First-principles data

Task: estimate the r²SCAN + Boltzmann transport with a constant mean free path result for Al7Au3Lu [R-3c] (geometry optimized at the r²SCAN level) (remark: this method missed its lab check; so anisotropic that a polycrystal's value can lie far from the mean).
Answer: effective carrier density derived from the magnitude of the averaged Hall coefficient at 295 K 0.674 ×10²² cm⁻³ and carrier Hall mobility normalised to a mean free path of 1 nm at 295 K 3.37 cm²/(V s)

Q: What does r²SCAN+rVV10 give for the etch step (*O)3Si(CH3) + HF(g) → (*O)2SiF(CH3) + *OH (HF breaking the Si-O back bond) on amorphous SiO2 functionalized with Si-CH3 at 4.1 groups per nm² (surface Si with pre-reaction bonds to O of 1.61, 1.64 and 1.66 Å and to C of 1.84 Å, of which the 1.66 Å one breaks, lateral cell area 1.45 nm²) (remark: may include the release of crowding strain; one patch of a glass that a learned potential made; one site of one small amorphous model)?
A: The length of the newly formed Si–F bond in the product is 1.59 angstrom and the length of the newly formed O–H bond in the product is 0.97 angstrom.

Task: estimate the r²SCAN ΔSCF on r²SCAN+rVV10 geometries result for an O atom (bonded to O, and to N of the surface) of intact adsorbed O3 on a-Si3N4 surface at coverages of 4.3 nm⁻² for NH2 and 4.3 nm⁻² for NH (adsorbate coverage of 0.86 per nm²) (remark: not checked against measurements; one small patch, and a learned potential made the glass; the surface is metastable, as it has a lower form; at best metastable, as a reacted form is lower).
Answer: initial-state part of the O 1s XPS chemical shift relative to oxygen bonded to one neighboring oxygen in O3 vapor -1.33 eV

Q: What does DFT-r2SCAN give for an O atom (bonded to 3 Ga; 3.86 Å from the defect) at interstitial H (charge -1; as a hydroxyl; nearest metals Ga at 2.4 Å, Ga at 2.7 Å, Ga at 2.8 Å, Ga at 2.9 Å and Ga at 3.1 Å) in non-crystalline Ga2O3 (remark: such values missed their lab check; a learned potential made the glass; metals trap two of the electrons, and in HSE06 such forms are almost never as stable as charge +1; the sign means little, as η is near 1)?
A: The ¹⁷O quadrupolar coupling constant C_Q is -4.70 MHz and the electric field gradient asymmetry parameter is 0.91.

Task: estimate the r²SCAN+rVV10 result for one Co adatom on freestanding perfect h-BN monolayer with the in-plane lattice expanded by 2% biaxially (relaxed adsorbed position, 72 atoms per periodic cell of the sheet).
Answer: E_HOMO − E_vac (atom side) -3.96 eV and LUMO energy relative to the vacuum level on the atom's side -2.12 eV

Task: estimate the DFT-r2SCAN result for Zn on Al's site next to a vacancy of N in wurtzite AlN [P63mc] (charge 0) (remark: the vacancy's electrons may be shared out unevenly).
Answer: average Bader charge of 2 Al atoms 3.3 Å from the defect center 2.41 e, average Bader charge of 2 N atoms 3.6 Å from the defect center -2.42 e and Bader charge of one N atom 3.9 Å from the defect center -2.41 e

Task: estimate the TASK result for H_i near the a-ZrO2/a-Al2O3 interface (2.7 Å inside a-Al2O3 from interface 1, coordinated by 1 O (q = +1) or 1 Al (q = -1)) (remark: one site in one model; one charge is only metastable; the same calculation in HSE06 missed its lab check).
Answer: thermodynamic transition level ε(+1/0) relative to the valence band maximum of amorphous ZrO2 5.44 eV

Task: estimate the PBE0-D3(BJ)/SMD//B3LYP-D4 with no outer waters and a literature proton hydration energy result for the single-electron reduction of the [NiCl2(H2O)4]⁺ cation to its neutral form in water (remark: the same calculation in ωB97M-V/SMD missed its lab check; the method's mean absolute error on like measurements is 0.38 V; spin-contaminated).
Answer: E⁰ vs. standard hydrogen electrode 2.05 V